r2SCAN+rVV10, averaged at 300 K run on RbFeSe2 (space group No. 122) finished: mean hole mass = 1.47 mₑ
HSE06 run on Bi4SiO4(CO3)4 (space group No. 122) finished: net magnetic moment = 0.00 μB per atom
HSE06 run on CuGa2Se3I (space group No. 8) finished: calculated band gap = 1.62 eV
PBE, from the Fermi surface run on ZrFeSi (space group Pnma) finished: mean plasma frequency = 2.12 eV